DFT results

At the a collision-limit estimate on PBE0-D3(BJ) level, the gas-phase reaction [V(SMe)4]2 → 2 V(SMe)4 (remark: not checked against measurements; a ground state's spin is unsure) shows a log10 of an upper bound on the high-pressure rate constant in s⁻¹ (200 °C) of 7.0, a log10 of an upper bound on the high-pressure rate constant in s⁻¹ (300 °C) of 9.2 and a log10 of an upper bound on the high-pressure rate constant in s⁻¹ (400 °C) of 10.6.
At the a collision-limit estimate on ωB97M(2)//PBE0-D3(BJ) level, the gas-phase reaction YCp2(NH2) → YCp2 + NH2 (remark: not checked against measurements) shows a log10 of an upper bound on the high-pressure rate constant in s⁻¹ (200 °C) of -27.5, a log10 of an upper bound on the high-pressure rate constant in s⁻¹ (300 °C) of -19.5 and a log10 of an upper bound on the high-pressure rate constant in s⁻¹ (400 °C) of -13.9.
At the a collision-limit estimate on r2SCAN-D4//PBE0-D3(BJ) level, the gas-phase reaction AlHCl2 → AlCl2 + H (remark: not checked against measurements) shows a log10 of an upper bound on the high-pressure rate constant in s⁻¹ (200 °C) of -20.2, a log10 of an upper bound on the high-pressure rate constant in s⁻¹ (300 °C) of -13.8 and a log10 of an upper bound on the high-pressure rate constant in s⁻¹ (400 °C) of -9.3.
At the a collision-limit estimate on ωB97M(2)//PBE0-D3(BJ) level, the gas-phase reaction InMe(OMe)2 → In(OMe)2 + Me (remark: not checked against measurements) shows a log10 of an upper bound on the high-pressure rate constant in s⁻¹ (200 °C) of -11.7, a log10 of an upper bound on the high-pressure rate constant in s⁻¹ (300 °C) of -6.7 and a log10 of an upper bound on the high-pressure rate constant in s⁻¹ (400 °C) of -3.1.
At the a collision-limit estimate on r2SCAN-D4//PBE0-D3(BJ) level, the gas-phase reaction GaI2 → GaI + I (remark: not checked against measurements) shows a log10 of an upper bound on the high-pressure rate constant in s⁻¹ (200 °C) of 1.8, a log10 of an upper bound on the high-pressure rate constant in s⁻¹ (300 °C) of 4.1 and a log10 of an upper bound on the high-pressure rate constant in s⁻¹ (400 °C) of 5.7.
At the a collision-limit estimate on CCSD(T)//PBE0-D3(BJ) level, the gas-phase reaction Zn(OSiMe3)2 → Zn(OSiMe3) + OSiMe3 (remark: not checked against measurements) shows a log10 of an upper bound on the high-pressure rate constant in s⁻¹ (200 °C) of -30.3, a log10 of an upper bound on the high-pressure rate constant in s⁻¹ (300 °C) of -21.6 and a log10 of an upper bound on the high-pressure rate constant in s⁻¹ (400 °C) of -15.5.
At the a collision-limit estimate on PBE0-D3(BJ) level, the gas-phase reaction SbCl2(NEt2) → SbCl2 + NEt2 (remark: not checked against measurements) shows a log10 of an upper bound on the high-pressure rate constant in s⁻¹ (200 °C) of -5.2, a log10 of an upper bound on the high-pressure rate constant in s⁻¹ (300 °C) of -0.9 and a log10 of an upper bound on the high-pressure rate constant in s⁻¹ (400 °C) of 2.1.
At the a collision-limit estimate on ωB97M(2)//PBE0-D3(BJ) level, the gas-phase reaction IrCp(CO)(N2) → IrCp(CO) + N2 (remark: not checked against measurements; a ground state's spin is unsure) shows a log10 of an upper bound on the high-pressure rate constant in s⁻¹ (200 °C) of 2.3, a log10 of an upper bound on the high-pressure rate constant in s⁻¹ (300 °C) of 5.0 and a log10 of an upper bound on the high-pressure rate constant in s⁻¹ (400 °C) of 6.9.